First-principles data

formula; symmetry; method; mean electron effective mass [electron masses]
NaSbSe₂; Fd3̄m; r2SCAN; 0.28